DFT results

When an In dangling bond with two As and one O back bonds near the interface between Al2O3 and In-terminated InAs(001) (0.5 Å into the InAs from interface 2, the lower cation-terminated (001) face of InAs against Al2O3) is calculated with DFT-HSE06 (remark: one site in one model; one charge is only metastable; a charge may be bound only by the small cell; this method failed its lab check on Si and SiC; includes rebonding), the vertical charge transition level above the InAs VBM (charge -1 → 0) is 0.92 eV, the relaxation energy after the vertical transition from charge -1 to 0 is 0.39 eV and the ΔQ = (Σ mi ΔR_i²)^½ between charge states 0 and -1 is 6.1 amu^½ Å.